Simulation summary

- Ti2N2O (#139): v2-sregTM (remark: doubtful) harmonic average of the effective mass of holes over crystal directions 0.544 m₀